Computed values

[r2SCAN] BaSn2 in #164: interband ε2 (3 eV) = 18, interband ε2 (5 eV) = 6.3
[r2SCAN] La3Rh2PtSn3 in P-62m: interband ε2 (0.5 eV) = 26, interband ε2 (0.75 eV) = 10, interband ε2 (1 eV) = 12, interband ε2 (1.25 eV) = 20, interband ε2 (1.5 eV) = 25, interband ε2 (2 eV) = 21
[r2SCAN] Ca3Ag3In8 in Immm: interband ε2 (3 eV) = 13, interband ε2 (5 eV) = 4.2
[r2SCAN] LaSn in #65: interband ε2 (3 eV) = 14, interband ε2 (5 eV) = 7.5
[r2SCAN] MgGaAl3 in #11: interband ε2 (3 eV) = 9.9, interband ε2 (5 eV) = 2.0
[r2SCAN] ZrMnFeP2 in #119: interband ε2 (3 eV) = 14, interband ε2 (5 eV) = 12
[r2SCAN] Zr5In2C3 in R-3m: interband ε2 (0.5 eV) = 31, interband ε2 (0.75 eV) = 25, interband ε2 (1 eV) = 23, interband ε2 (1.25 eV) = 18, interband ε2 (1.5 eV) = 17, interband ε2 (2 eV) = 18
[r²SCAN+rVV10] Ge4P3 in #166: interband ε2 (0.5 eV) = 52, interband ε2 (0.75 eV) = 40, interband ε2 (1 eV) = 37, interband ε2 (1.25 eV) = 53, interband ε2 (1.5 eV) = 55, interband ε2 (2 eV) = 58
[r2SCAN] Ni4Zn3Sn in #139: interband ε2 (3 eV) = 7.2, interband ε2 (5 eV) = 7.7
[r2SCAN] Ba2Pt4GaGe3 in #115: interband ε2 (3 eV) = 7.2, interband ε2 (5 eV) = 6.4
[r2SCAN] Ca2Au3Al4Ge in #115: interband ε2 (3 eV) = 11, interband ε2 (5 eV) = 5.1
[r²SCAN+rVV10] CaAg3Te3 in #148: interband ε2 (3 eV) = 0.59, interband ε2 (5 eV) = 9.2
[r2SCAN] Zr8C2N in #12: interband ε2 (0.5 eV) = 64, interband ε2 (0.75 eV) = 45, interband ε2 (1 eV) = 31, interband ε2 (1.25 eV) = 25, interband ε2 (1.5 eV) = 21, interband ε2 (2 eV) = 17
[r2SCAN] V3Cr3Mn2 in #47: interband ε2 (3 eV) = 25, interband ε2 (5 eV) = 12
[r2SCAN] Y4RuIr2 in #166: interband ε2 (3 eV) = 10, interband ε2 (5 eV) = 10
[r2SCAN] Pd5AlP in P4/mmm: interband ε2 (0.5 eV) = 12, interband ε2 (0.75 eV) = 25, interband ε2 (1 eV) = 38, interband ε2 (1.25 eV) = 67, interband ε2 (1.5 eV) = 37, interband ε2 (2 eV) = 30
[r2SCAN] BaRh3Si2 in #191: interband ε2 (0.5 eV) = 82, interband ε2 (0.75 eV) = 24, interband ε2 (1 eV) = 17, interband ε2 (1.25 eV) = 16, interband ε2 (1.5 eV) = 14, interband ε2 (2 eV) = 17
[r2SCAN] NiScS2 in #156: interband ε2 (0.5 eV) = 21, interband ε2 (0.75 eV) = 7.3, interband ε2 (1 eV) = 3.0, interband ε2 (1.25 eV) = 0.64, interband ε2 (1.5 eV) = 2.2, interband ε2 (2 eV) = 11
[r2SCAN] CeCo4B4 in P42/nmc: interband ε2 (0.5 eV) = 33, interband ε2 (0.75 eV) = 33, interband ε2 (1 eV) = 34, interband ε2 (1.25 eV) = 37, interband ε2 (1.5 eV) = 37, interband ε2 (2 eV) = 26
[r2SCAN] TaPd2Pt8 in C2/m: interband ε2 (0.5 eV) = 161, interband ε2 (0.75 eV) = 101, interband ε2 (1 eV) = 75, interband ε2 (1.25 eV) = 63, interband ε2 (1.5 eV) = 46, interband ε2 (2 eV) = 26
[r2SCAN] La2Pt3CuSb4 in #115: interband ε2 (0.5 eV) = 75, interband ε2 (0.75 eV) = 49, interband ε2 (1 eV) = 23, interband ε2 (1.25 eV) = 18, interband ε2 (1.5 eV) = 15, interband ε2 (2 eV) = 19
[r2SCAN] Y2HfIr4Si3 in #115: interband ε2 (0.5 eV) = 37, interband ε2 (0.75 eV) = 27, interband ε2 (1 eV) = 27, interband ε2 (1.25 eV) = 22, interband ε2 (1.5 eV) = 14, interband ε2 (2 eV) = 13
[r2SCAN] LiRuO4 in Cmcm: interband ε2 (3 eV) = 4.6, interband ε2 (5 eV) = 2.7
[r2SCAN] YPtAg2 in #139: interband ε2 (0.5 eV) = 16, interband ε2 (0.75 eV) = 13, interband ε2 (1 eV) = 15, interband ε2 (1.25 eV) = 13, interband ε2 (1.5 eV) = 13, interband ε2 (2 eV) = 18
[r2SCAN] NiRh2Sn4 in #166: interband ε2 (0.5 eV) = 56, interband ε2 (0.75 eV) = 55, interband ε2 (1 eV) = 29, interband ε2 (1.25 eV) = 17, interband ε2 (1.5 eV) = 16, interband ε2 (2 eV) = 15
[r2SCAN] Ca2Zn6In in #164: interband ε2 (0.5 eV) = 94, interband ε2 (0.75 eV) = 76, interband ε2 (1 eV) = 66, interband ε2 (1.25 eV) = 49, interband ε2 (1.5 eV) = 30, interband ε2 (2 eV) = 15
[r2SCAN] Fe6CoRh in #123: interband ε2 (3 eV) = 15, interband ε2 (5 eV) = 6.2
[r2SCAN] ScCu2Si2 in #139: interband ε2 (3 eV) = 14, interband ε2 (5 eV) = 10
[r2SCAN] Co3Ni in Pmmn: interband ε2 (0.5 eV) = 44, interband ε2 (0.75 eV) = 33, interband ε2 (1 eV) = 27, interband ε2 (1.25 eV) = 36, interband ε2 (1.5 eV) = 44, interband ε2 (2 eV) = 38
[r2SCAN] Sc3Hf3TiN8 in R-3m: interband ε2 (3 eV) = 9.5, interband ε2 (5 eV) = 6.5
[r2SCAN] Mg14ZnBi in #38: interband ε2 (0.5 eV) = 182, interband ε2 (0.75 eV) = 117, interband ε2 (1 eV) = 83, interband ε2 (1.25 eV) = 50, interband ε2 (1.5 eV) = 30, interband ε2 (2 eV) = 15
[r2SCAN] Y3Mg3CuGa2 in P-62m: interband ε2 (0.5 eV) = 57, interband ε2 (0.75 eV) = 38, interband ε2 (1 eV) = 31, interband ε2 (1.25 eV) = 29, interband ε2 (1.5 eV) = 27, interband ε2 (2 eV) = 22